formula	symmetry	case	functional	result
Mn2Ni3Si3	Pm	-	DFT (r2SCAN)	crystallographic density Dx 6.42 g/cm3; E_compound − E_competing phases 104 meV per atom; cohesive energy of the solid 4.71 eV atom⁻¹; N(EF) 0.48 per eV per atom
TiIn2Ge	P21/c	-	DFT (r2SCAN)	crystallographic density Dx 6.76 g/cm3; cohesive energy of the solid 3.64 eV atom⁻¹; N(EF) 0.43 per eV per atom
NbVO4F2	P-1	nonmagnetic calculation	r2SCAN+rVV10	crystallographic density Dx 4.23 g/cm3; cohesive energy of the solid 5.96 eV atom⁻¹
perovskite CaTcO3	-	-	DFT (r2SCAN)	crystallographic density Dx 5.33 g/cm3; cohesive energy of the solid 5.81 eV atom⁻¹
LiGdHfO4	P4/nmm	-	DFT (r2SCAN)	crystallographic density Dx 7.22 g/cm3; E_compound − E_competing phases 55 meV per atom; cohesive energy of the solid 6.73 eV atom⁻¹
Li3SrGaSe4	Pca21	-	DFT (r2SCAN)	crystallographic density Dx 3.72 g/cm3; cohesive energy of the solid 3.56 eV atom⁻¹
NaMgAlIrO6	R3	-	r2SCAN+rVV10	crystallographic density Dx 5.75 g/cm3; E_compound − E_competing phases 54 meV per atom; cohesive energy of the solid 5.16 eV atom⁻¹
ScIn3O3	C2/m	-	DFT (r2SCAN)	crystallographic density Dx 5.51 g/cm3; E_compound − E_competing phases 237 meV per atom; cohesive energy of the solid 4.62 eV atom⁻¹; N(EF) 0.19 per eV per atom
Mn2Co4SiAs	P4/mmm	-	DFT (r2SCAN)	crystallographic density Dx 8.24 g/cm3; E_compound − E_competing phases 23 meV per atom; cohesive energy of the solid 4.44 eV atom⁻¹; N(EF) 0.22 per eV per atom
Mn4Si	Pm-3m	-	DFT (r2SCAN)	crystallographic density Dx 4.53 g/cm3; E_compound − E_competing phases 644 meV per atom; cohesive energy of the solid 3.10 eV atom⁻¹; N(EF) 0.44 per eV per atom
ZnW2O5	P3m1	-	DFT (r2SCAN)	crystallographic density Dx 9.61 g/cm3; E_compound − E_competing phases 19 meV per atom; cohesive energy of the solid 5.94 eV atom⁻¹; N(EF) 0.05 per eV per atom
Sn5Te4	P4/nmm	-	r2SCAN+rVV10	crystallographic density Dx 6.53 g/cm3; E_compound − E_competing phases 23 meV per atom; cohesive energy of the solid 3.27 eV atom⁻¹; N(EF) 0.22 per eV per atom
Z-phase CrTaN	-	-	DFT (r2SCAN)	crystallographic density Dx 12.31 g/cm3; E_compound − E_competing phases 84 meV per atom; cohesive energy of the solid 6.23 eV atom⁻¹; N(EF) 0.32 per eV per atom
CaNiSnN2	P21/m	-	DFT (r2SCAN)	crystallographic density Dx 5.18 g/cm3; E_compound − E_competing phases 93 meV per atom; cohesive energy of the solid 4.34 eV atom⁻¹; N(EF) 0.30 per eV per atom
Sc2SbS5	C2/m	-	r2SCAN+rVV10	crystallographic density Dx 3.40 g/cm3; E_compound − E_competing phases 56 meV per atom; cohesive energy of the solid 4.75 eV atom⁻¹
Ag3Ni2O6	P63/mcm	-	DFT (r2SCAN)	crystallographic density Dx 6.97 g/cm3; E_compound − E_competing phases 127 meV per atom; cohesive energy of the solid 3.67 eV atom⁻¹; N(EF) 0.50 per eV per atom
TiTaO4	P-1	-	r2SCAN+U	crystallographic density Dx 6.16 g/cm3; E_compound − E_competing phases 28 meV per atom
ordered Ta0.6Nb0.4Ir3	R-3m	-	DFT (r2SCAN)	crystallographic density Dx 20.25 g/cm3; E_compound − E_competing phases 4 meV per atom; cohesive energy of the solid 7.90 eV atom⁻¹; N(EF) 0.29 per eV per atom
HfMnP	Pnma	-	DFT (r2SCAN)	crystallographic density Dx 10.23 g/cm3; E_compound − E_competing phases -86 meV per atom; cohesive energy of the solid 5.37 eV atom⁻¹; N(EF) 0.21 per eV per atom
VCr2AlC2	P63/mmc	-	DFT (r2SCAN)	crystallographic density Dx 5.27 g/cm3; E_compound − E_competing phases -18 meV per atom; cohesive energy of the solid 5.38 eV atom⁻¹; N(EF) 0.48 per eV per atom
AlB3C3	R-3c	-	DFT (r2SCAN)	crystallographic density Dx 2.57 g/cm3; E_compound − E_competing phases 106 meV per atom; cohesive energy of the solid 6.46 eV atom⁻¹
KNaBa2CrRu2TaO12	Cmme	-	DFT (r2SCAN)	crystallographic density Dx 6.51 g/cm3; E_compound − E_competing phases 70 meV per atom; cohesive energy of the solid 5.45 eV atom⁻¹
Zn2MnSnO6	P2221	-	r2SCAN+U+rVV10	crystallographic density Dx 5.92 g/cm3; E_compound − E_competing phases 58 meV per atom
MnRhO2(SeO3)	P-1	-	r2SCAN+U+rVV10	crystallographic density Dx 5.29 g/cm3; E_compound − E_competing phases 94 meV per atom